Calculated properties

Task: estimate the r²SCAN on r²SCAN+rVV10 geometries result for intact adsorbed CoCp(CO)2 on clean Ru(0001) surface (adsorbed at an areal density of 0.99/nm²) (remark: at best metastable, as a reacted form is lower).
Answer: post-adsorption work function φ 4.25 eV

Q: What does r²SCAN on r²SCAN+rVV10 geometries give for reacted SiH4 (split into SiH3 (on O) and H (on Mo)) on Mo(110), with half a layer of O in threefold hollows (2×1) (coverage 0.89 per nm²) (remark: other products may be lower)?
A: The post-adsorption work function φ is 4.70 eV.

Task: estimate the r²SCAN on r²SCAN+rVV10 geometries result for intact adsorbed ZnMe2 on clean (110)-oriented RuAl surface (adsorbed at an areal density of 1.00/nm²) (remark: at best metastable, as a reacted form is lower).
Answer: post-adsorption work function φ 4.35 eV